{"formula": "the gas-phase dissociative electron attachment e⁻ + PCl2(hmds) → PCl(hmds) + Cl⁻", "case": "hmds: bis(trimethylsilyl)amido", "xc": "ωB97M-V//ωB97X-D3(BJ)", "remark": "not checked against measurements", "thermochemical threshold energy at 0 K [eV]": -0.14}
{"formula": "β-phase Si₃N₄(0001), clean and reconstructed", "case": "recoil ejection of Si from the surface, Si bonded to 3 N atoms of the slab and 0.66 Å lower than the highest atom, initial velocity along the outward normal, 1.50 nm² supercell, T = 0 K", "xc": "r2SCAN", "mean length of its Si-N bonds to the surface (before the kick) [Å]": 1.70, "Bader charge of the kicked Si (before the kick) [e]": 2.90, "mean Bader charge of the N bonded to it (before the kick) [e]": -2.22}
{"formula": "TiSi₂", "sg": "Cmcm", "case": "P interstitial, P on the Si site with the host atom pushed off it, p(P2) = 1 bar, assuming no compound formation", "xc": "RPBE on rescaled r2SCAN geometries", "remark": "not checked against measurements; the lowest interstitial has a host atom off its site, which may take a high barrier to reach; in the undisturbed crystal it would dissolve less, bind to vacancies more strongly and perhaps move faster", "log10 of the solubility in P atoms per host atom (100 °C)": -52.9, "log10 of the solubility in P atoms per host atom (400 °C)": -31.3, "log10 of the solubility in P atoms per host atom (800 °C)": -21.2}
{"formula": "aqueous cleavage of the Si-C bond of Si(OH)2F-CH2SiH3 (a cluster model of SiC or SiCO) by F⁻ with NH4⁺", "case": "associative reaction path, 1 M etchant as a preformed complex, 3 added explicit waters", "xc": "LC-ωPBE-D3(BJ)/SMD//B3LYP-D4", "remark": "this method missed its lab check", "Gibbs energy of the reactant complex relative to the separated reactants (25 °C) [kJ/mol]": 8.9, "Gibbs energy of the first transition state relative to the separated reactants (Si-F forms, 25 °C) [kJ/mol]": 32.5, "Gibbs energy of the intermediate relative to the separated reactants (adduct, 25 °C) [kJ/mol]": 22.2, "Gibbs energy of the second transition state relative to the separated reactants (Si-C breaks and H transfer, 25 °C) [kJ/mol]": 165.5, "Gibbs energy of the product complex relative to the separated reactants (25 °C) [kJ/mol]": -69.8}
{"formula": "Pt₂Al₃", "sg": "P-3m1", "xc": "PBEsol on rescaled r2SCAN geometries", "remark": "not checked against measurements", "bulk ballistic conductance per area at 300 K (along [0001]) [×10¹⁵ S/m²]": 0.330}
{"formula": "homogeneous gas reaction in which PtCl₂(CO)₂ oxidatively adds HBr to afford PtHBrCl₂(CO)₂", "xc": "CCSD(T)//ωB97X-D3(BJ)", "remark": "the same calculation in ωB97M-V missed its lab check on transition metals' reaction enthalpies", "reaction enthalpy at 298 K [kJ/mol]": 81.4}
{"formula": "Au", "sg": "Fm-3m", "case": "interstitial B (Bᵢ) diffusion", "xc": "r2SCAN + harmonic transition-state theory", "remark": "this method missed its lab check on diffusivities", "log10 of the diffusivity in m²/s (100 °C)": -14.6, "log10 of the diffusivity in m²/s (400 °C)": -10.8, "log10 of the diffusivity in m²/s (800 °C)": -9.1, "activation energy of diffusion (Arrhenius slope at 400 °C) [eV]": 0.63, "log10 of the diffusion prefactor D0 in m²/s (400 °C)": -6.1}
{"formula": "the aqueous oxidation of the Si-Si bond of SiH(OH)-Si on an edge of a ten-atom cage cut from silicon and capped with H, as on a (100) face (a cluster model of silicon) by ClO⁻", "case": "3 further explicit waters, etchant at 1 mol/L, multistep oxidation", "xc": "ωB97M-V/SMD//B3LYP-D4", "remark": "this method missed its lab check; only the oxidant's O transfer was searched, and its Cl transfer may be much faster", "Gibbs energy barrier at 25 °C (largest rise from the reactants or any minimum reached first) [kJ/mol]": 37.3, "log10 of the Eyring rate per bond in s⁻¹ (25 °C, 1 mol/L of etchant)": 6.3, "log10 of the second-order Eyring rate constant per bond in L mol⁻¹ s⁻¹ (25 °C, dilute limit)": 6.3}
{"formula": "ScF3(100) at its fivefold site", "case": "ligand transfer F* + SiCl4 → Cl* + SiFCl3, which hands Cl to a top Sc atom (originally bonded to 5 F), 1.62 nm² cell", "xc": "transition-state theory on RPBE//r2SCAN+rVV10", "remark": "r2SCAN+rVV10 missed its lab check on barriers; this method's largest rise lies between other states", "log10 of the rate of crossing the barrier in s⁻¹ (from the gas at 1 Torr, per free site, 150 °C)": -9.5, "log10 of the rate of crossing the barrier in s⁻¹ (from the gas at 1 Torr, per free site, 250 °C)": -7.6, "log10 of the rate of crossing the barrier in s⁻¹ (from the gas at 1 Torr, per free site, 350 °C)": -6.3}
{"formula": "wurtzite InN", "sg": "P63mc", "case": "La on In's site, neutral, 1e20 defects/cm³", "xc": "PBEsol (partly with r2SCAN force constants) + T-matrix and Boltzmann transport", "remark": "the same calculation in r2SCAN missed its lab check; the host's gap nearly or wholly closes in this functional", "mean phonon-defect scattering rate (0.5 THz) [ns⁻¹]": 0.057, "mean phonon-defect scattering rate (1 THz) [ns⁻¹]": 1.0, "mean phonon-defect scattering rate (1.5 THz) [ns⁻¹]": 8.2, "mean phonon-defect scattering rate (2 THz) [ns⁻¹]": 68, "mean phonon-defect scattering rate (3 THz) [ns⁻¹]": 30, "mean phonon-defect scattering rate (4 THz) [ns⁻¹]": 12}
{"formula": "InGaZnO4 (R3m) with Ti on 25% of the Zn sites (3.1×10²¹ cm⁻³)", "case": "crystal with Ga and Zn in separate layers, periodic array of neutral dopants, at the undoped r2SCAN lattice, site symmetry m, no spin-orbit coupling", "xc": "HSE06 on r2SCAN geometries", "remark": "not checked against measurements; another form is close in energy, and other methods may prefer it", "Fermi level above the conduction band edge (undoped host with as many electrons in rigid bands) [eV]": 2.006, "density of states at the Fermi level (undoped host with as many electrons in rigid bands) [per eV per cm³]": 3.2e+21}
{"formula": "Ni₃Al", "sg": "Pm-3m", "case": "Cu₃Au-type, simple shear on the (111) plane in the [-1-12] direction, other stress components relaxed", "xc": "PBEsol", "distance between the Ni-Al neighbours that the load stretches most (at 0% shear strain) [Å]": 2.490, "distance between the Ni-Al neighbours that the load stretches most (at 1.4% shear strain) [Å]": 2.498, "distance between the Ni-Al neighbours that the load stretches most (at 3.5% shear strain) [Å]": 2.510, "distance between the Ni-Al neighbours that the load stretches most (at 7% shear strain) [Å]": 2.534, "distance between the Ni-Al neighbours that the load stretches most (at 10.5% shear strain) [Å]": 2.563, "distance between the Ni-Al neighbours that the load stretches most (at 14% shear strain) [Å]": 2.598}
{"formula": "Hf₀.₅Zr₀.₅O₂:Sc (Pca2₁, 12.5% cation-site substitution, 3.12% of O sites vacant for charge balance)", "case": "(001) film, in-plane biaxial strain +2%, a single quasi-random Hf₁₄Zr₁₄Sc₄O₆₂ configuration, best (lowest) unconstrained path found for reversing P in 32 f.u.", "xc": "r2SCAN+rVV10", "remark": "not checked against measurements", "switching barrier [meV per formula unit]": 20.6}
{"formula": "In on Hf's site near the interface of amorphous HfO2 on amorphous InGa3Zn2O8", "case": "0.4 Å into the amorphous HfO2 from interface 1, at a site bonded to 6 O", "xc": "HSE06", "remark": "one site in one model; shallow levels aren't counted", "stable charge with the Fermi level at the VBM of amorphous InGa3Zn2O8 [e]": 1, "stable charge with the Fermi level at the CBM of amorphous InGa3Zn2O8 [e]": -1}
{"formula": "clean Mo(110) surface", "case": "one impact of a neutral 25 eV Xe atom, projectile launched perpendicular to the surface, aimed to miss top-layer molybdenum by 0.87 Å and molybdenum 2.1 Å deep by 0.84 Å, 0 K substrate, depths taken from the highest host atom, negative above it", "xc": "r2SCAN molecular dynamics", "remark": "one trajectory, not a mean", "distance from the projectile to its nearest atom (at 60.9 fs) [Å]": 2.07, "distance from the projectile to its nearest atom (at 104.4 fs) [Å]": 2.50, "distance from the projectile to its nearest atom (at 187.6 fs) [Å]": 3.06, "distance from the projectile to its nearest atom (at 271.6 fs) [Å]": 3.30, "distance from the projectile to its nearest atom (at 349.6 fs) [Å]": 3.98, "distance from the projectile to its nearest atom (at 421.6 fs) [Å]": 4.98}
{"formula": "the product complex of the gas-phase silylation Ta(CH3O)5 + SiH4 → Ta(CH3O)4(SiH3) + CH3OH", "case": "singlet", "xc": "PW6B95-D3(BJ)//ωB97X-D3(BJ)", "remark": "not checked against measurements", "enthalpy at 298 K relative to the separated reactants [kJ/mol]": 73.6}